SrBiZnVO6 [No. 62]; r²SCAN; bulk modulus 68 GPa
potassium titanium oxide K4Ti7O14 [No. 4]; r²SCAN; bulk modulus 89 GPa
GeSi7 [No. 215]; r²SCAN; bulk modulus 94 GPa
In31CmO48 [R-3]; r²SCAN; bulk modulus 167 GPa